LiSc2O3 (100) [Cmmm] / r²SCAN (remark: on (100), next to Sc) / r2SCAN E_act for H2_ads dissociation 0.19 eV / dissociative adsorption barrier of gas-phase H2 (r2SCAN) 0.062 eV / E_ads(dissociated H2, adjacent fragments, r2SCAN) -1.27 eV / r2SCAN saddle-point energy for H2 dissociation 0.06 eV
Ta3GaN (130) [Cmcm] / r²SCAN (remark: on (130), next to Ta) / r2SCAN E_act for H2_ads dissociation 0.09 eV / r2SCAN saddle-point energy for H2 dissociation -0.34 eV
SrMg8Al4 (100) [I4/mmm] / r²SCAN (remark: on the SrMg4 side of (100), next to Mg and Sr) / r2SCAN E_act for H2_ads dissociation 0.60 eV / dissociative adsorption barrier of gas-phase H2 (r2SCAN) 0.501 eV / E_ads(dissociated H2, adjacent fragments, r2SCAN) -0.82 eV / r2SCAN saddle-point energy for H2 dissociation 0.50 eV
Ruddlesden–Popper Sr4V3O10 (001) / r²SCAN (remark: on (001), next to O and Sr) / r2SCAN E_act for H2_ads dissociation 0.30 eV / dissociative adsorption barrier of gas-phase H2 (r2SCAN) 0.198 eV / E_ads(dissociated H2, adjacent fragments, r2SCAN) 0.17 eV / r2SCAN saddle-point energy for H2 dissociation 0.20 eV
CaYMg6 (011) [Amm2] / r²SCAN (remark: on the second side of (011), nearest to Y) / r2SCAN E_act for H2_ads dissociation 0.04 eV / dissociative adsorption barrier of gas-phase H2 (r2SCAN) 0.026 eV / r2SCAN saddle-point energy for H2 dissociation -0.16 eV
Hf3NiGe3 [C2/m], (20-1) surface / r²SCAN (remark: on (20−1), next to Ni) / r2SCAN E_act for H2_ads dissociation 0.12 eV / r2SCAN saddle-point energy for H2 dissociation -0.42 eV
eta-Ta2N3 [Pnma], (101) surface / r²SCAN (remark: on (101), next to N and Ta) / r2SCAN E_act for H2_ads dissociation 0.39 eV / dissociative adsorption barrier of gas-phase H2 (r2SCAN) 0.244 eV / E_ads(dissociated H2, adjacent fragments, r2SCAN) -1.04 eV / r2SCAN saddle-point energy for H2 dissociation 0.24 eV
NbGaGe (110) [Fdd2] / r²SCAN (remark: on (110), next to Nb) / r2SCAN E_act for H2_ads dissociation 0.24 eV / r2SCAN saddle-point energy for H2 dissociation -0.21 eV
Sc2Co5B4 [Pbam], (100) surface / r²SCAN (remark: on (100), next to Co) / r2SCAN E_act for H2_ads dissociation 0.07 eV / r2SCAN saddle-point energy for H2 dissociation -0.20 eV